r2SCAN run on Ni3Sn4 in #12, Ni3Sn4-type structure, axes b < c < a, β = 105°, in shear on (001) along [010], other stresses relaxed finished: small-strain shear modulus = 67 GPa
r2SCAN run on W5Si3 in #140, W5Si3-type crystal, [001] shear loading on (110), cell otherwise free to relax finished: small-strain shear modulus = 115 GPa
r²SCAN+rVV10 run on MoS2 in #194, 2H, relaxed (pure) shear in the (0001)[1-100] system finished: small-strain shear modulus = 15.5 GPa